Calculated properties

We ran AM05 on tin replacing molybdenum in RuMoN₂ (#194) (with 12.5% tin) and found that its density of states N(E) averaged over approximately EF ± 0.4 eV is 0.748 states/eV per atom.